Simulation summary

rhombohedral Co₆Nb₇ (R3̄m, No. 166); GGA-PBE; DOS within ~0.4 eV of EF 1.119 states/eV per atom